At the r2SCAN ΔSCF level, an O atom (of a hydroxyl; neighbours Ga at 1.91 Å (which has 4 O), In at 2.24 Å (5 O), Zn at 2.33 Å (5 O); H at 0.973 Å; 0.97 Å from the defect) at interstitial H (charge -1; as a hydroxyl; nearest metals Ga at 2.5 Å, Zn at 2.6 Å, Ga at 2.6 Å, In at 2.8 Å and Ga at 3.0 Å) in melt-quenched amorphous InGaZnO4 (quench rate 270 K/ps) (remark: a learned potential made the glass; metals trap two of the electrons, and in HSE06 such forms are almost never as stable as charge +1; includes a lasting rearrangement of the glass; without the cell's charged background, about 0.2 eV higher per unit of positive charge) shows a core-level O 1s binding-energy shift (relative to its element's mean in the defect-free film) of 1.96 eV.